Simulation summary

According to DFT (r2SCAN), an O atom (bonded to 3 Ga and 1 Zn; 3.16 Å from the defect) at an O vacancy (charge +2; the missing O was bonded to 3 Ga; nearest metals Ga at 1.9 Å, Ga at 1.9 Å, Ga at 2.4 Å, Zn at 2.7 Å and Zn at 3.1 Å) in amorphous In-Ga-Zn oxide (In:Ga:Zn = 1:3:2) (remark: not checked against measurements; a learned potential made the glass; without the cell's charged background, about 0.2 eV higher per unit of positive charge; with the core hole its sign may differ) has an initial-state contribution to the O 1s binding energy shift from the average over O atoms in the defect-free film of 0.43 eV and an O 1s binding energy shift without final-state effects, relative to the same atom in the absence of the defect of 0.25 eV. At the harmonic transition-state theory on optB88-vdW//rev-vdW-DF2 level, the dissociation of adsorbed Al(CH3) into adsorbed Al and CH3 on the W(110) surface (remark: the same calculation in rev-vdW-DF2 missed its lab check on barriers; no saddle, as the path falls straight to the products) shows a 200 °C forward rate constant, log10(k/s⁻¹) of 3.8, a 300 °C forward rate constant, log10(k/s⁻¹) of 5.0, a 400 °C forward rate constant, log10(k/s⁻¹) of 5.9 and a log10 of the backward rate constant in site⁻¹ s⁻¹ at 300 °C and unit coverages of 7.0. According to RPBE//rev-vdW-DF2, NH3 adsorbed on Al/Sc-terminated Al3Sc(111) (remark: the same calculation in rev-vdW-DF2 missed its lab check on binding energies) has a ΔG_ads (harmonic approximation, 200 °C, 10 Pa) of 0.44 eV, a ΔG_ads (harmonic approximation, 300 °C, 10 Pa) of 0.65 eV and a ΔG_ads (harmonic approximation, 400 °C, 10 Pa) of 0.86 eV. At the rev-vdW-DF2 level, the surface reaction BOC(CH3)(CHC(CH3)(O))(ads) → acac(ads) + B(ads) on Ru(10-15) (acac: acetylacetonate) (remark: this method missed its lab check) shows an activation barrier relative to the adsorbed reactant of 0.82 eV. At the r²SCAN+rVV10 level, an α-In2Se3-type monolayer of Ga2S3 (at +1% biaxial strain, uniform polarization reversal at fixed lattice, starting with the fourfold metal below and sixfold above, s is the path length over all atoms) (remark: not checked against measurements) shows a height of the middle anion above the metals' mean at s = 0.31 Å of 0.32 Å, a height of the middle anion above the metals' mean at s = 0.6 Å of 0.29 Å, a height of the middle anion above the metals' mean at s = 0.91 Å of 0.24 Å, a height of the middle anion above the metals' mean at s = 1.2 Å of 0.19 Å, a height of the middle anion above the metals' mean at s = 1.52 Å of 0.12 Å and a height of the middle anion above the metals' mean at s = 1.81 Å of 0.06 Å. According to HSE06-D3(BJ)//r²SCAN+rVV10, the reaction Si-H* + SiHCl3 → Si-Cl* + SiH2Cl2 on H-terminated Si(110) (one H per top-layer Si atom) (1.25 nm² cell) (remark: r2SCAN+rVV10 missed its lab check on barriers) has a transition-state energy relative to the adsorbed state of 1.87 eV and a transition-state energy relative to the separated reactants of 1.47 eV. According to RPBE on rescaled r²SCAN geometries, a freestanding 4.05 nm thick membrane with (110) surface orientation, made of copper (Fm-3m) (32 atomic layers) has a Fermi-level DOS per atom of 0.308 states/(eV atom). According to harmonic transition-state theory on optB88-vdW//rev-vdW-DF2, the surface reaction Ir(CH2CHCH2)(CH2CHCH)_ads → Ir(CH2CHCH2)_ads + CH2CHCH_ads over Ir(111) (remark: the same calculation in rev-vdW-DF2 missed its lab check on barriers) has a 200 °C forward rate constant, log10(k/s⁻¹) of 8.5, a 300 °C forward rate constant, log10(k/s⁻¹) of 9.4, a 400 °C forward rate constant, log10(k/s⁻¹) of 10.0 and a log10 of the backward rate constant in site⁻¹ s⁻¹ at 300 °C and unit coverages of 9.5. At the optB88-vdW//r²SCAN+rVV10 level, the reaction O-H* + HfCl4 → O-HfCl3* + HCl at a full inhibitor layer of 3-hexyne (bound by hexyne + H* → C6H11*; 2.7 per nm²) on a-TiO2 with a surface OH coverage of 4.1 per nm² (1.46 nm² cell) (remark: not checked against measurements; a higher saddle may lie on the way; an unconfirmed saddle; one patch of a glass that a learned potential made) shows a transition-state energy relative to the separated reactants of -1.10 eV, a transition-state energy relative to the adsorbed state of 0.74 eV and a change in transition-state energy due to the inhibitor (inhibited − uninhibited, most favorable site on each) of 0.29 eV. According to CCSD(T)//ωB97X-D3(BJ), gaseous AlH2(NH2) (name: amidodihydridoaluminium) (remark: not checked against measurements) has an IE_ad of 9.53 eV. According to ωB97M-V/C-PCM//B3LYP-D4, the aqueous reaction SiF3-OB(OH)3⁻ + H3PO4 (Si–O cleavage, cluster model of borosilicate glass) (3 further explicit waters, etchant at 1 mol/L, associative path) (remark: this method missed its lab check; in ωB97M-V/SMD it lies below a neighboring minimum, so is no barrier from that side) has a free energy of TS4 (2 hydrogen transfers) relative to the isolated reactants at 25 °C of -1.0 kJ/mol. At the LAK on r²SCAN geometries level, a Zn atom (bonded to 4 O; 3.23 Å from the defect) at an O vacancy holding one H (charge +1; as H on metal; the missing O was bonded to 2 In and 1 Ga; nearest metals Ga at 1.8 Å, In at 2.3 Å, In at 2.4 Å, Ga at 3.3 Å and Zn at 3.4 Å) in amorphous InGaZnO4 of low density (4.75 g/cm³) (remark: such values missed their lab check; a learned potential made the glass) shows a ⁶⁷Zn quadrupolar coupling constant C_Q of 21.7 MHz. According to LAK on r²SCAN geometries, a Zn atom (bonded to 4 O; 2.92 Å from the defect) at an O vacancy (charge +2; the missing O was bonded to 4 Zn; nearest metals Zn at 1.7 Å, Zn at 2.1 Å, Zn at 2.9 Å, Zn at 2.9 Å and Zn at 3.0 Å) in In-Zn-O in the amorphous phase (In:Zn at. ratio 1:5) (remark: such values missed their lab check; a learned potential made the glass) has a ⁶⁷Zn quadrupolar coupling constant C_Q of 28.1 MHz. At the ωB97M-V//ωB97X-D3(BJ) level, the gas-phase reaction of TiI4 with (CH3)2NNH2 to form Ti(CH3N(CH3)NH)I3 by proton transfer and HI elimination (remark: this method missed its lab check on activation energies) shows a singlet TS enthalpy relative to isolated reactants (T = 298 K) of -8.3 kJ/mol. At the hybrid DFT (HSE06) level, the Ru_i defect in alpha-calcium fluoride (with the pure elements as reservoirs) (remark: a lower state may be missing; a hybrid suits this metal reservoir poorly; not checked against measurements) shows an energy of defect formation with the Fermi level at the gap centre of 4.90 eV, a favoured charge state with the Fermi energy at the middle of the band gap of 1 e, a formation energy (charge +4, Fermi level at VBM) of -8.42 eV, a formation energy (charge +3, Fermi level at VBM) of -7.20 eV, a formation energy (charge +2, Fermi level at VBM) of -4.02 eV and a formation energy (charge +1, Fermi level at VBM) of 0.18 eV. At the r²SCAN+rVV10 level, Ru_4/θ-TaN(0001)-Ta (clean surface, Ta-terminated) (lowest form found, unreacted with the surface) (remark: this method missed its lab check; a larger cell may hold a lower, longer shape; the program warned about an electronic state; the slab's magnetism may be an artefact) shows an energy gain per atom on clustering of isolated adatoms (positive if clustering is favourable) of -0.28 eV, an energy to remove one atom from the cluster as an isolated adatom of -0.43 eV, an energy per metal atom referenced to the bulk phase of the metal of -0.03 eV, a cluster binding energy per atom with respect to atoms in vacuum (> 0 if bound) of 6.70 eV and an energy to split into supported clusters of 2 and 2 atoms of -0.39 eV. According to RPBE//rev-vdW-DF2, CH3* → CH2* + H* on Rh(111) has an activation barrier relative to the adsorbed reactant of 0.44 eV. According to PBEsol on rescaled r²SCAN geometries, the defect pair of interstitial nitrogen and off-center fluorine substituting for aluminum in aluminum (Fm-3m) (108-site supercell) (remark: not checked against measurements; takes r2SCAN's k-mesh correction, which is too large for this functional; may include binding to the vacancy beside F; the interaction reaches far, so further shells and periodic images may matter) has an E_b of the most stable configuration found (E_b > 0 for attraction) of 0.328 eV. According to CCSD(T)//ωB97X-D3(BJ), the gas-phase dissociative ionization e⁻ + WH2F4 → WH2F3⁺ + F + 2 e⁻ (remark: not checked against measurements) has a thermochemical threshold at 0 K of 13.43 eV. According to PBE0-D3(BJ)//ωB97X-D3(BJ), the gas-phase dissociative ionization e⁻ + FeCp(CO)2 → Fe(CO)2 + Cp⁺ + 2 e⁻ (remark: not checked against measurements) has a thermochemical threshold at 0 K of 12.08 eV. At the r²SCAN+rVV10 level, a neutral As atom on Si's site in Cl-covered Si(001)-2×1 (2.36 nm² cell) (remark: this method missed its lab check) shows an energy change on moving the atom from the ninth to the sixth layer of 0.01 eV and a segregation energy from the ninth atomic layer to the top atomic layer, with that site's Cl gone to the gas as ½ Cl2 (negative if favourable) of 0.85 eV. According to r²SCAN + T-matrix and Boltzmann transport, the Mg_Si defect in β-silicon nitride (charge -2, no free-carrier scattering, 1e20 defects/cm³, 300 K, relaxation-time approximation) (remark: this method missed its lab check on dopants that give free carriers; the defect's scattering is probably a little low; this method makes the pure crystal's conductivity far too high) has a frequency at which the cumulative κ_L reaches 50% of its total of 3.4 THz and a cutoff phonon mean free path for 50% accumulation of κ_lat of 470 nm. According to rev-vdW-DF2, the reaction Al(EtCp)Cl* → AlCl* + (EtCp)* on Al/Co-terminated CoAl(110) (remark: this method puts whole depositions too far uphill) has a reaction energy with each species adsorbed separately of 0.12 eV. According to r²SCAN+rVV10, Zn_Ge in free-standing puckered monolayer GeSe (remark: an unsure charge correction; such values missed their lab check) has a trap level E_t − E_v (−/2−) of 1.80 eV, a trap depth E_c − E_t (−/2−) of -0.20 eV and a (-1/-2) charge transition level relative to the vacuum level of -3.18 eV.